Computed values

Calculations on TiGeO4(010) surface (#65) (d_slab = 6.4 Å) with HSE06 hybrid DFT yield a calculated band gap of 3.37 eV.
Calculations on a sheet of Zr2Ti2Te5Se3 with DFT (PBE) yield a mixing enthalpy ΔH_mix with respect to ZrTiSe4 and ZrTiTe4 in the same 2D structure of 4.092 meV atom⁻¹.
With HSE06@PBE, we obtain for InAlN2(11-20) surface (#156) (d_slab = 6.6 Å) an IP of 6.07 eV.
With DFT (PBE), we obtain for Co4HfZrSi4(010) surface (#12) (d_slab = 5.6 Å) a density of states within about 0.2 eV of the Fermi energy of 1.017 states/eV per atom.
Calculations on a neutral Al vacancy in GaAlN2 (#21) (32-atom supercell under -1.5% (110) biaxial strain ({100} of the parent cubic lattice), pure-element chemical potentials) with MACE-MPA-0 (machine-learned potential) yield a formation energy E_f of 8.52 eV.
Calculations on a 2D sheet of arsenic telluride (#12) (number of layers: 4) with r2SCAN+D3(BJ) yield an IP of 4.82 eV.
Calculations on the (110) surface of Na2CdSi (F-43m) (7.4 Å film) with DFT (PBEsol) (remark: doubtful: it includes the strain energy of another functional's geometry) yield a surface energy of 0.48 J m-2.
Calculations on substitutional H on the C site (next to 4 Nb and 2 Ta) in TaNb3C4 (#12) (doped with 25% hydrogen) with DFT (PBE) yield a density of states within about 0.4 eV of the Fermi energy of 0.312 states/eV per atom.
Calculations on SrPtGe3(100) surface (#107) (d_slab = 4.5 Å) with DFT (PBEsol) yield a work function φ of 4.05 eV.
Calculations on Ga2SeS (P3m1) with r2SCAN meta-GGA yield a calculated direct band gap of 1.623 eV.
Calculations on a (001) film of LiF (about 10 Å thick) with DFT (PBEsol) yield a conduction band minimum below the vacuum level of 0.72 eV.
Calculations on a (110)-oriented film of lithium zinc phosphide (thickness of about 8 Å, with substitution of the outermost Li by Hg) with r2SCAN meta-GGA yield a work function φ of 5.01 eV.
With SevenNet-0 (machine-learned potential), we obtain for FeCo3 (#10) a compression modulus of 98 GPa.
With DFT (PBE), we obtain for Ba3SrF4Cl4 (I4mm) a harmonic mean of the directional hole effective masses of 1.798 mₑ, a GH of 18.18 GPa, a VRH Young's modulus of 47.65 GPa, a Γ-point frequency of the computational cell's topmost phonon branch of 287.4 cm^-1, a SrFCl–BaFCl mixing energy (P4/nmm endmembers as reference) of 7.345 meV atom⁻¹ and a νH of 0.311.
With r2SCAN+rVV10, we obtain for Li2CaNb2O7 (Cmcm) (remark: doubtful: it includes the strain energy of another functional's geometry) a formation enthalpy of -2.88 eV atom⁻¹.
Calculations on Te5Se(100) surface (#3) (d_slab = 17.4 Å) with HSE06@PBE yield a calculated band gap of 0.75 eV.
With r2SCAN meta-GGA, we obtain for substitutional Nb on the W site in TaWCo6 (#123) (substituted fraction x = 1/4) a unit cell dimension a of 3.585 angstrom, a unit-cell edge length c of 7.174 angstrom, an average distance from the dopant site to its 12 nearest neighbors of 2.541 angstrom and a volume change per atom of 0.410 %.
With HSE06 hybrid DFT, we obtain for a sheet of GeBiSbTe4 (R3m) (1 layer) a calculated band gap of 1.19 eV. Experiment gives bulk GeBiSbTe4 (trigonal, R-3m) a band gap of 0.2 eV.
Calculations on B2 nickel monoaluminide(110) surface (#221) (d_slab = 4.1 Å) with DFT (PBE) yield an average nearest-neighbor distance of 2.476 angstrom, a vertical distance between the film's topmost and bottommost nuclei of 2.110 angstrom and a minimum interatomic distance of 2.476 angstrom.
Calculations on a (010)-oriented film of lead telluride (thickness of about 8 Å, with substitution of the outermost Te by S) with rSCAN yield a conduction band minimum below the vacuum level of 4.06 eV.
Calculations on TiRhCoAl(110) surface (#99) (d_slab = 4.2 Å) with DFT (PBEsol) yield a density of states within about 0.2 eV of the Fermi energy of 0.775 states/eV per atom.
With MACE-MPA-0 (machine-learned potential), we obtain for substitutional Ni on the P site in rock-salt tin monophosphide (substituted fraction x = 1/16) an energy of substitution of 0.06 eV.
With HSE06@PBE, we obtain for a 2D sheet of SnSSe (#156) (number of layers: 3) (remark: doubtful) a conduction band minimum below the vacuum level of 5.03 eV.
Calculations on RbLaCl4 (#166) with PBE+D3(BJ) yield a formation enthalpy of -2.55 eV atom⁻¹.